At the DFT-PBEsol level, SnGe2SiO8 [Pmm2] shows an average volume per atom of 9.8 Å³/atom. According to DFT-PBE, rhombohedral Si7C3Ge4 [R3m] has an average volume per atom of 16.5 Å³/atom. According to DFT-PBE, double perovskite Sr2MgWO6 [I4/m] (+1.6% uniaxial strain parallel to [001]) has an average volume per atom of 12.9 Å³/atom. At the DFT-PBE level, tetragonal ordered Hf0.5Zr0.5O2 [P-4m2] shows an average volume per atom of 11.4 Å³/atom.